Computed values

Formula & Space group & Method & Density [g/cc] & avg. NN distance rNN [Å] & Lattice parameter a [Å] & Unit cell dimension b [Å] & Unit-cell parameter c [Å] & Average nearest-neighbor distance around S (CN = 2) [Å] \\
\hline
As4S3O & P1 & rVV10 & 3.760 & 2.160 & 5.472 & 5.498 & 6.627 & 2.336 \\